LDA predicts that orthorhombic HfZrNi₄Si₄ (hafnium zirconium nickel silicide) in Cmmm, #65 (superlattice, 1/1 stacking) has a theoretical band gap of 0.00 eV.

r2SCAN gives tetragonal intermetallic Sc₂NiPd in P4/mmm, #123 (superlattice, 2/2 stacking) a density of states within about 0.4 eV of the Fermi level of 0.604 states/eV per atom.

PBEsol gives orthorhombic CdHgSn₂Se₂ (cadmium mercury tin selenide) in Pccm, #49 (superlattice, 1/1 stacking) a reflectance at 589 nm of 63.42 %, an extinction coefficient at 589 nm of 4.335, a refractive index at 193 nm of 0.848 and an extinction coefficient at 193 nm of 1.568.

MACE-MPA-0 (machine-learned potential) predicts that tetragonal TlRbLi₂Se₂ (thallium rubidium lithium selenide) in P4mm, #99 has a volume of 26.7 Å³ per atom.

DD-RSH-CAM gives monoclinic AuAgGeO₂ in C2/c, #15 a theoretical band gap of 2.10 eV.

MACE-MPA-0 (machine-learned potential) predicts that monoclinic intermetallic Pd₃AuIn in C2/c, #15 has a shear modulus (Hill average) of 39.38 GPa, a Young's modulus (Hill average) of 107.5 GPa, a highest zone-centre vibration of the computed cell of 171.4 cm⁻¹, a Poisson's ratio (Hill average) of 0.364, a longitudinal speed of sound in a polycrystal of 3.847 km/s and a transverse speed of sound in a polycrystal of 1.776 km/s.

PET-OMat-S (machine-learned potential) predicts that monoclinic Ca₆SeTeS₄ in C2, #5 has a formation energy of -2.02 eV per atom.

PBE0@PBE predicts that a sheet of HfSSe (two layers, parallel, Se over S) has a theoretical band gap of 2.25 eV.

PBEsol gives orthorhombic ZrCo₂SiGe in Cmmm, #65 (superlattice, 1/1 stacking) a density of states within about 0.4 eV of the Fermi level of 0.647 states/eV per atom.

vdW-DF2 gives orthorhombic HfTiCo₂B₆ (hafnium titanium cobalt boride) in Amm2, #38 (superlattice, 1/1 stacking) a density of states within about 0.4 eV of the Fermi level of 0.316 states/eV per atom.

r2SCAN gives trigonal intermetallic CoPdMnNi in P3m1, #156 (superlattice, 3/3 stacking) (remark: doubtful) a formation energy of 0.01 eV per atom.

BLYP gives tetragonal intermetallic NiPtCu₆ in I4mm, #107 (superlattice, 1/1 stacking) a theoretical band gap of 0.00 eV.